First-principles data

DFT-LDA run on MgO in Fm-3m, -0.8% uniaxial strain along [111] finished: computed direct band gap = 5.041 eV [experiment: unstrained MgO (rock salt, Fm-3m): band gap = 7.7 eV]
SevenNet-l3i5 (machine-learned potential) run on ordered Sn0.25Ge0.25Si0.5O2 in #5, +2% uniaxial strain along [100] finished: mean atomic volume = 17 A^3/atom
DFT-LDA run on V6AlSb in Pm-3, on the lattice of V6AlAs finished: total magnetic moment per atom = 0.0 Bohr magnetons per atom
PBE0@PBE run on Pt3TeS2Se3, sheet, -1% biaxial strain in its plane finished: electron affinity (EA) = 3.8 eV